Task: estimate the DFT (LDA) result for elemental silicon.
Answer: bulk modulus B 96 GPa
In experiments on it, the bulk modulus is 99 GPa (diamond).

Q: What does DFT-PBEsol give for Ta2NbGe6 (No. 21)?
A: The bulk modulus B is 166 GPa.

Task: estimate the PET-OMat-S+D3(BJ) (machine-learned potential) result for ordered W0.5Mo0.5S1.25Te0.75 (No. 8).
Answer: bulk modulus B 47 GPa

Q: What does DFT-PBEsol give for NiRhCuAl (Pmm2)?
A: The bulk modulus B is 195 GPa.

Q: What does DFT-PBEsol give for W6Re (No. 12)?
A: The bulk modulus B is 332 GPa.

Task: estimate the PET-OMAD-S (machine-learned potential) result for ordered Hf2.5Ti0.5MoN2 (No. 5).
Answer: bulk modulus B 185 GPa

Q: What does DFT (LDA) give for SnSiGe2 (P-4m2)?
A: The bulk modulus B is 69 GPa.

Task: estimate the SevenNet-l3i5+D3(BJ) (machine-learned potential) result for Hf3ZrN4Cl4 (Cm).
Answer: bulk modulus B 59 GPa

Q: What does DFT-PBEsol give for CdInAlO4 (No. 160)?
A: The bulk modulus B is 162 GPa.

Q: What does PET-OMat-S (machine-learned potential) give for PbSi2Ge3 (No. 8)?
A: The bulk modulus B is 53 GPa.

Task: estimate the MACE-MPA-0 (machine-learned potential) result for Mn2PtNi9 (No. 123).
Answer: bulk modulus B 194 GPa

Task: estimate the PET-MAD-S 1.6 (machine-learned potential) result for ordered Ge0.3Si0.7 (No. 8).
Answer: bulk modulus B 82 GPa

Q: What does SevenNet-l3i5+D3(BJ) (machine-learned potential) give for CsRbNaScF6 (No. 216)?
A: The bulk modulus B is 38 GPa.

Task: estimate the PET-OMAD-S (machine-learned potential) result for MgIn2TiN4 (No. 187).
Answer: bulk modulus B 153 GPa

Q: What does SevenNet-l3i5 (machine-learned potential) give for Y3Sb2As (No. 71)?
A: The bulk modulus B is 65 GPa.

Task: estimate the PET-OMat-S (machine-learned potential) result for VMnN (No. 109).
Answer: bulk modulus B 108 GPa

Task: estimate the DFT-PBE result for CaAl2Ga2O7 (No. 2).
Answer: bulk modulus B 108 GPa

Q: What does DFT-PBEsol give for ordered Si0.125Ge0.875 (No. 215)?
A: The bulk modulus B is 72 GPa.

Q: What does PET-MAD-S 1.6 (machine-learned potential) give for Ga5AlN3As3 (Pm)?
A: The bulk modulus B is 106 GPa.

Task: estimate the DFT-PBEsol result for Al4BSb5 (Imm2).
Answer: bulk modulus B 59 GPa

Q: What does DFT (LDA) give for zinc blende Si0.5Ge0.5?
A: The bulk modulus B is 86 GPa.

Task: estimate the PET-OMAD-S (machine-learned potential) result for YInGaAlN4 (No. 8).
Answer: bulk modulus B 140 GPa

Task: estimate the DFT-PBE result for Al3In (Pm-3m).
Answer: bulk modulus B 59 GPa

Task: estimate the DFT-PBEsol result for cubic stannous telluride.
Answer: bulk modulus B 47 GPa
Experiment gives it a bulk modulus of 45.7 GPa (cubic, single crystal, 80 K, from single-crystal elastic constants).